Simulation summary

Crystal  Symmetry  Case  Theory  Remark  Surface energy per unit area [J m⁻²]
TiVN  P4/nmm  (100) facet, film thickness 7.5 Å  BEEF-vdW  -  2.72
U3Si  I4/mcm  (101) surface, 4.8 Å film  r²SCAN+SOC  doubtful: it includes the strain energy of another functional's geometry  1.76
AuAgCuIn3  C2/m  (110) facet, film thickness 14.1 Å  GAM  doubtful: it includes the strain energy of another functional's geometry  0.65
TiCo3  P63/mmc  (10-10) surface, 10.9 Å film  r²SCAN+rVV10  doubtful: it includes the strain energy of another functional's geometry  2.83
SrRuP  P4/nmm  (100) surface, 6.0 Å film  SevenNet-0 (machine-learned potential)  -  0.84
YScInN3  P4/nmm  (100) facet, film thickness 9.9 Å  PET-OMAD-S+D3(BJ) (machine-learned potential)  -  2.60
Sc3Se  Cmcm  (001) facet, film thickness 4.2 Å  HSE  doubtful: it includes the strain energy of another functional's geometry  1.53
Sc3GaN4  C2/m  (010) facet, film thickness 4.7 Å  PET-MAD-S 1.6 (machine-learned potential)  -  2.97
V4MoPt5  P4/mmm  (110) surface, 7.6 Å film  r²SCAN  -  2.81
Y3As2Bi  P-3m1  (10-10) surface, 7.2 Å film  SevenNet-0 (machine-learned potential)  -  1.32
CrAl8  I4/mmm  (001) facet, film thickness 7.8 Å  HSE  doubtful: it includes the strain energy of another functional's geometry  1.11
CdHgS2  I-42d  (110) facet, film thickness 4.1 Å  HSE  -  0.23
PtPd8Zn2  C2/m  (100) facet, film thickness 13.4 Å  r²SCAN  -  1.84
Cu2FeSnS4  I-42m  (100) surface, 10.8 Å film  r²SCAN  not the ground state  0.83
Hf2NiGeSi  C2/m  (010) facet, film thickness 3.9 Å  r²SCAN  -  2.23
ZrIrCu  Cmcm  (100) facet, film thickness 8.4 Å  HSE  doubtful: it includes the strain energy of another functional's geometry  2.04